Calculated properties

With PBEsol, we obtain for random substitution of iridium by tungsten in Ir (No. 225) (concentration of 5.8 per 100 host sites) a ρ_calc of 22.5 g/cm³ and a volume change relative to the perfect crystal with the same number of lattice sites (uncertainty at least 0.5 percentage points) of 0.5 %.
With r2SCAN+rVV10, we obtain for Y/Mo co-doped tetragonal Hf0.5Zr0.5O2 (P42/nmc) with 12.5% Y and 6.25% Mo on the cation sites (fully relaxed, single Hf13Zr13Y4Mo2O64 SQS) (remark: the tetragonal cell is distorted, and is tetragonal only on average) a mass density ρ of 7.759 g/cm³ and an effective polar phonon frequency ω_eff of 246 1/cm.
With PBEsol, we obtain for disorder due to antisite defects in Hf2Si (hafnium silicide) (No. 140) (S_LRO = 0.74, versus 1 for the ordered crystal and 0 for random site occupancy) a ρ_calc of 11.5 g/cm³ and a volume change relative to the perfect crystal with the same number of lattice sites (uncertainty at least 0.5 percentage points) of 2.2 %.
With r2SCAN+rVV10, we obtain for polar orthorhombic (Pca21) HfO2 with Se on 3.12% of the anion sites (stress-free, Hf32O62Se2 cell) a mass density ρ of 10.528 g/cm³ and an effective polar phonon frequency ω_eff of 289 1/cm.